Within r²SCAN, cubic palladium (No. 225) (pure shear stress on the (111) plane in the [1-10] direction) (remark: a lower, probably false magnetic state was set aside) is found to have a distance between the Pd-Pd neighbours that the load stretches most (at 10.5% shear strain) of 2.901 Å, a distance between the Pd-Pd neighbours that the load stretches most (at 14% shear strain) of 2.954 Å, a distance between the Pd-Pd neighbours that the load stretches most (at 15.8% shear strain) of 2.982 Å, a distance between the Pd-Pd neighbours that the load stretches most (at 16.6% shear strain) of 2.995 Å, a distance between the Pd-Pd neighbours that the load stretches most (at 17.5% shear strain) of 3.010 Å and a distance between the Pd-Pd neighbours that the load stretches most (at 19.2% shear strain) of 3.040 Å.